{"formula": "FeTiN2", "sg": "R3m", "xc": "r²SCAN", "shear modulus μ [GPa]": 132, "Young's modulus [GPa]": 337}
{"formula": "moganite (SiO2)", "case": "(101) slab", "xc": "r²SCAN", "remark": "may be polar", "surface energy [J/m2]": 2.29, "experiment": "SiO2 (phase not stated): mean surface energy = 0.307 J/m² (silica)"}
{"formula": "CaBi2O6", "sg": "P321", "xc": "r²SCAN", "bulk modulus B0 [GPa]": 108}
{"formula": "Mg6Zn7InTe7Se7", "sg": "R3", "case": "carriers: electrons", "xc": "HSE06 without spin-orbit coupling, over all directions", "conduction-band effective mass [m_0]": 0.42}
{"formula": "chalcopyrite ZnSiN2", "xc": "r²SCAN", "shear modulus μ [GPa]": 128, "Young's modulus [GPa]": 321}
{"formula": "Hg(HF2)F·H2O (001) surface", "sg": "P21/m", "xc": "band alignment in G0W0 (on r2SCAN's bands)", "G0W0 ionization potential [eV]": 11.08, "one-shot GW electron affinity at the most stable facet [eV]": 5.47}
{"formula": "ordered WGe1.5Si0.5 (111) surface", "sg": "P-4m2", "xc": "r²SCAN", "WF [eV]": 4.60}
{"formula": "GdBi16ScAs6Te18", "sg": "P1", "xc": "r2SCAN+rVV10", "remark": "the magnetic order is undecided", "magnetic moment [μ_B/atom]": 0.17}
{"formula": "La2BeB7", "sg": "Pnma", "xc": "r2SCAN+rVV10", "bulk modulus B0 [GPa]": 147}
{"formula": "HgTiTe2 (0001) surface", "sg": "P63/mmc", "case": "sites: 1", "xc": "RPA, on RPBE's structures", "ΔE_Cl* (RPA) [eV]": 0.23}
{"formula": "TaHS2", "sg": "R3m", "xc": "r2SCAN+rVV10", "crystal density [g cm⁻³]": 6.74, "energy relative to the most stable decomposition products [meV atom⁻¹]": -105, "crystal binding energy relative to isolated atoms [eV atom⁻¹]": 5.22}
{"formula": "Pa3C2As", "sg": "P63/mmc", "xc": "r²SCAN", "shear modulus μ [GPa]": 68, "Young's modulus [GPa]": 179}
{"formula": "Tl3ReO5", "sg": "P21", "xc": "r²SCAN", "calculated band gap [eV]": 1.61}
{"formula": "ScTa3C3", "sg": "Cmcm", "xc": "GGA-PBEsol", "volume per atom [Å³/atom]": 12.6}
{"formula": "C4H", "sg": "P-3m1", "xc": "HSE", "calculated minimum direct band gap [eV]": 4.88}
{"formula": "ordered ZnSn0.5Si0.5P2", "sg": "I-4", "xc": "HSE", "calculated band gap [eV]": 1.93}
{"formula": "Bi2O5", "sg": "C2/c", "xc": "HSE", "calculated minimum direct band gap [eV]": 0.64, "calculated band gap including spin-orbit coupling [eV]": 0.63, "crystal density [g cm⁻³]": 8.87, "energy relative to the most stable decomposition products [meV atom⁻¹]": 280}
{"formula": "RbCu(OH)4", "sg": "Amm2", "xc": "HSE", "calculated minimum direct band gap [eV]": 3.38}
{"formula": "monoclinic Sr2SiO4 (001) surface", "xc": "r2SCAN+rVV10", "remark": "about 1.3 eV more on a face of like energy", "semilocal ionization energy [eV]": 4.51, "depth of the conduction band minimum below the vacuum level in semilocal DFT [eV]": -0.92}
{"formula": "MoSb2O8", "sg": "P21", "case": "element: O", "xc": "r²SCAN", "energy to create one oxygen vacancy on a crystal facet [eV]": 1.16}
{"formula": "Sb2O3", "sg": "P21/m", "xc": "r²SCAN", "enthalpy of formation [eV atom⁻¹]": -1.37, "experiment": "Sb2O3 (phase not stated): formation enthalpy = -708.8 kJ/mol, or -1.469 eV/atom (298 K)"}
{"formula": "B33 HfNi", "sg": "Cmcm", "xc": "r²SCAN", "charge-current spin polarization Pj (majority spin positive) [%]": 0.00, "smallest principal value of the plasma frequency tensor [eV]": 3.56, "max. eigenvalue of the ωp tensor [eV]": 4.23, "ρλ figure of merit [10⁻¹⁶ Ω m²]": 14.5, "minimum ρλ over the transport axes [10⁻¹⁶ Ω m²]": 11.9, "ρλ along the worst axis [10⁻¹⁶ Ω m²]": 17.6}
{"formula": "TlSiAsO6", "sg": "P312", "xc": "r2SCAN+rVV10", "magnetic moment [μ_B/atom]": 0.00}
{"formula": "HfCo3B2", "sg": "P6/mmm", "case": "(11-21) surface", "xc": "RPBE", "remark": "on (11−21), next to Co and Hf, at a higher saddle than the lowest, with the bond at 1.23 Å", "RPBE transition-state energy for N2 dissociation [eV]": 0.39}